First-principles data

## gold indium germanide Au5In2Ge (#1)
r²SCAN results
shortest Au–Ge bond length: 2.65 Å
shortest Au–In bond length: 2.77 Å
shortest Au–Au bond length: 2.81 Å

## ThSiTe (#139)
r2SCAN+rVV10 results
spectral extent of optical hyperbolicity: 0.58 eV
average imaginary part of the interband relative permittivity (800–2500 nm): 5.5

## rhodium bismuth arsenide Rh3Bi2As (#36)
r²SCAN results
DOS at E_F with SOC: 0.49 per eV per atom

## cesium palladium selenide Cs2PdSe2 (#71)
r2SCAN+SOC results
valence-band spin splitting: 0.00 meV
VB spin-splitting coefficient α: 0.00 eV Å
spin splitting of the conduction band: 0.00 meV
k-linear conduction-band spin-splitting coefficient: 0.00 eV Å

## calcium rhenium oxide CaRe2O8 (#164)
r2SCAN+rVV10 shifted to the HSE06 gap results
refractive index in the long-wavelength limit: 1.93
electronic dielectric constant: 3.71
n(589 nm): 1.97
Δn (long-wavelength limit): 0.006
birefringence at 589 nm: 0.008
Abbe's number: 30

## La6MgZn2 intermetallic (#71)
r²SCAN results
ω_p: 1.89 eV
root-mean-square Fermi velocity: 1.85 ×10⁵ m/s
interconnect figure of merit ρλ: 27.7 ×10⁻¹⁶ Ω m²
ω_p,min: 1.85 eV
max. plasma freq.: 1.92 eV
resistivity–mean free path product along the best axis: 26.1 ×10⁻¹⁶ Ω m²

## TiNa2GeS5 (#36)
r²SCAN results
average electron effective mass: 2.30 m₀

## RbKNa2S2 (P4mm)
r2SCAN+rVV10 results
shortest Na–S bond length: 2.79 Å
shortest K–S bond length: 3.24 Å
shortest Rb–S bond length: 3.25 Å